Computed values

PBEsol on HSE06 geometries predicts that Al on Hf's site next to Ti on Hf's site in HfO2 (Pca21) (charge 0, spin 1/2, about C1 symmetry, nucleus: Hf with 7 O at 2.05 to 2.29 Å, 3.57 Å from the atom with the most spin) (remark: a lower, rearranged state exists; the electron may be partly the host's own; the isotropic part lacks core polarization) has a ¹⁷⁷Hf isotropic hyperfine parameter a_iso of -9.30 MHz and a ¹⁷⁷Hf dipolar HFC A_dip (A∥ = A_iso + 2A_dip) of 0.37 MHz.